First-principles data

GGA-PBEsol predicts that Sn₃Pb₅ [P-43m] has a D(E) averaged from about 0.4 eV below to about 0.4 eV above E_F of 0.233 states/eV per atom, an ω_max(Γ) of the simulation cell of 140.5 cm-1 and a ΔE_mix vs. Fd-3m Sn and Fd-3m Pb of 25.86 meV atom⁻¹.

GGA-PBEsol gives SrLaAuIn [F-43m] an average volume per atom of 28 Å³/atom.